Simulation summary

Crystal; Case; Functional; Remark; Result
amorphous WO3 with 4.1 OH per nm² (a model of tungsten's native oxide); "MoCl5 adsorbed on a full inhibitor layer of trimethoxy(propyl)silane (bound by Si(nPr)(OMe)3 + H* → SiC5H13O2* + CH4O; 2.0 per nm²), less one molecule per cell,, 1.46 nm² cell, gas at 10 Pa"; transition-state theory on optB88-vdW//r2SCAN+rVV10; "not checked against measurements; one patch of a glass that a learned potential made; with estimated vibrations"; log10(equilibrium coverage) of the molecularly adsorbed species at 400 °C, as a fraction of sites and with reactions neglected -5.7
amorphous SiO2 surface bearing 4.1 OH groups per nm²; "tricarbonyl(trimethylenemethane)ruthenium adsorbed on a full inhibitor layer of phenol (bound by phenol + OH* → C6H5O* + H2O; 4.1 per nm²), less one molecule per cell,, 1.45 nm² supercell, gas pressure 10 Pa"; transition-state theory on ωB97M-V//r2SCAN+rVV10; "not checked against measurements; one patch of a glass that a learned potential made; the slab has a lower form; with estimated vibrations"; log10(equilibrium coverage) of the molecularly adsorbed species at 250 °C, as a fraction of sites and with reactions neglected -7.6
Si(100)-(2×1), with one H on each dimer atom; MoO2Cl2 adsorbed, 1.18 nm² cell, gas at 10 Pa; transition-state theory on r2SCAN+rVV10; "not checked against measurements; a lower, reacted state exists"; log10(equilibrium coverage) of the molecularly adsorbed species at 250 °C, as a fraction of sites and with reactions neglected -9.2
bare TiN(100) slab; "tricarbonyl(trimethylenemethane)ruthenium adsorbed on a full inhibitor layer of octylphosphonic acid (bound by OctPO3H2 → PC8H18O3* + ½ H2; 5.0 per nm²), less one molecule per cell,, 1.78 nm² supercell, gas pressure 10 Pa"; transition-state theory on optB88-vdW//r2SCAN+rVV10; "not checked against measurements; its electronic state is in doubt; with estimated vibrations"; log10(equilibrium coverage) of the molecularly adsorbed species at 250 °C, as a fraction of sites and with reactions neglected -8.0
clean Co(0001) surface; "dicarbonyl(cyclopentadienyl)cobalt adsorbed on a full inhibitor layer of acetylacetone (enol) (bound by Hacac → C5H7O2* + ½ H2; 2.7 per nm²), 1.47 nm² supercell, gas pressure 10 Pa"; transition-state theory on rev-vdW-DF2//r2SCAN+rVV10; "not checked against measurements; with estimated vibrations"; log10(equilibrium coverage) of the molecularly adsorbed species at 250 °C, as a fraction of sites and with reactions neglected -9.5
bare Cu(111); "dimethylbis(methylcyclopentadienyl)hafnium adsorbed on a full inhibitor layer of butanethiol (bound by BuSH → C4H9S* + ½ H2; 6.1 per nm²), less one molecule per cell,, 1.48 nm² cell, gas at 10 Pa"; transition-state theory on r2SCAN+rVV10; "not checked against measurements; with estimated vibrations"; log10(equilibrium coverage) of the molecularly adsorbed species at 250 °C, as a fraction of sites and with reactions neglected -9.0
clean Mo(110) surface; "MoF6 adsorbed on a full inhibitor layer of butanethiol (bound by BuSH → C4H9S* + ½ H2; 5.9 per nm²), less one molecule per cell,, 1.54 nm² supercell, gas pressure 10 Pa"; transition-state theory on optB88-vdW//r2SCAN+rVV10; "not checked against measurements; with estimated vibrations"; log10(equilibrium coverage) of the molecularly adsorbed species at 400 °C, as a fraction of sites and with reactions neglected 0.0
amorphous MoO3 with 4.1 OH/nm² (model of the native oxide on Mo); "MoCl5 adsorbed on a full inhibitor layer of bis(dimethylamino)dimethylsilane (bound by SiMe2(NMe2)2 + H* → SiC4H12N* + C2H7N; 2.0 per nm²), less one molecule per cell,, 1.46 nm² supercell, gas pressure 10 Pa"; transition-state theory on r2SCAN+rVV10; "not checked against measurements; it binds more strongly between the inhibitors; one patch of a glass that a learned potential made; rates may be too high at low temperature; with estimated vibrations"; log10(equilibrium coverage) of the molecularly adsorbed species at 400 °C, as a fraction of sites and with reactions neglected -2.9
bare W(110); "WF6 adsorbed on a full inhibitor layer of aniline (bound by aniline → C6H6N* + ½ H2; 2.7 per nm²), less one molecule per cell,, 1.48 nm² cell, gas at 10 Pa"; transition-state theory on optB88-vdW//r2SCAN+rVV10; "not checked against measurements; with estimated vibrations"; log10(equilibrium coverage) of the molecularly adsorbed species at 400 °C, as a fraction of sites and with reactions neglected 0.0
AlN(0001), with NH2 on three in four of the top Al atoms and NH3 on the rest, carrying the product of N-H* + Ru(EtCp)(NC4H4) → N-Ru(EtCp)* + pyrrole; H2 adsorbed, 1.00 nm² supercell, gas pressure 10 Pa; transition-state theory on HSE06-D3(BJ)//r2SCAN+rVV10; "not checked against measurements; the polar slab has an unscreened field; the precursor's own reaction is doubtful"; log10(equilibrium coverage) of the molecularly adsorbed species at 250 °C, as a fraction of sites and with reactions neglected -7.3
clean Rh(111) surface; "HfCl4 adsorbed on a full inhibitor layer of butanethiol (bound by BuSH → C4H9S* + ½ H2; 7.0 per nm²), 0.99 nm² supercell, gas pressure 10 Pa"; transition-state theory on r2SCAN+rVV10; "not checked against measurements; r2SCAN+rVV10's magnetism here may be an artefact; with estimated vibrations"; log10(equilibrium coverage) of the molecularly adsorbed species at 250 °C, as a fraction of sites and with reactions neglected -10.5
amorphous Al2O3 surface bearing 7.2 OH groups per nm²; "GaCl3 adsorbed on a full inhibitor layer of aniline (bound by aniline + OH* → C6H6N* + H2O; 4.5 per nm²), less one molecule per cell,, 1.11 nm² supercell, gas pressure 10 Pa"; transition-state theory on ωB97M-V//r2SCAN+rVV10; "not checked against measurements; it binds more strongly between the inhibitors; one patch of a glass that a learned potential made; rates may be too high at low temperature; the slab has a lower form; with estimated vibrations"; log10(equilibrium coverage) of the molecularly adsorbed species at 250 °C, as a fraction of sites and with reactions neglected -1.9